Calculated properties

Formula	Case	Theory	Remark	RA product [fΩ m²]	avg. electron reflectance as seen from the bottom W₂N side [%]	Electron reflection coefficient R (mean), top Mo side incidence [%]	Area-normalized Landauer conductance [×10¹⁵ S/m²]
W2N (fcc metal with ordered N in half of its octahedral holes)(001) / bcc Mo(110) junction	listed from the bottom up, matched at 3:8 surface cells, strained by up to 2%, each crystal's close-packed rows turned from the last one's by 8°	r2SCAN + Landauer transport	this method missed its lab check on sharp joins of pure metals; an idealized interface; may not be converged; a lower structure may exist	3.15	68.1	79.8	0.2351